{"compound": "Ag2ZnSb", "space_group": "P2/m", "method": "r2SCAN+rVV10", "volume [Å³/atom]": 19.4}
{"compound": "BaAg2O2", "space_group": "I41/amd", "method": "DFT-r2SCAN", "calculated band gap [eV]": 2.17}